Compound, Space group, System, Functional, Remark, Result
"ZrO2 in the tetragonal P42/nmc structure with Sc replacing 12.5% of the cations, charge-balanced by vacancies on 3.12% of the O sites", -, "in-plane lattice fixed to the polar phase's (111) plane at 0% biaxial strain, most stable orientation of this phase, one Zr28Sc4O62 special quasirandom structure", r2SCAN+rVV10, -, mass density 5.806 g/cm^3; effective polar-mode frequency 227 cm^-1
aqueous [Ru(C10H12N2O8)(H2O)]⁻ + e⁻ = [Ru(C10H12N2O8)(H2O)]²⁻, -, "ligand, in any protonation state: ethylenediaminetetraacetate", PBE0-D3(BJ)/SMD//B3LYP-D4 with no outer waters and a literature proton hydration energy, the same calculation in ωB97M-V/SMD missed its lab check; the method's mean absolute error on like measurements is 0.38 V, E° vs SHE -0.49 V
cleavage of C2H4* into CH2CH* + H* on a D0₂₃ ZrAl3(110) slab terminated by Al, -, -, optB88-vdW//rev-vdW-DF2, not checked against measurements, "surface reaction energy ΔE, each adsorbate in its own cell 0.31 eV"
Ru (ruthenium metal), P63/mmc, "interstitial-interstitial H–O complex, pair at 2.05 Å in a cell of 96 lattice sites, no bridging host atoms, 3 Ru in the first shell of H, 4 in that of O", r2SCAN, not checked against measurements, pair binding energy (positive when binding is favorable) -0.186 eV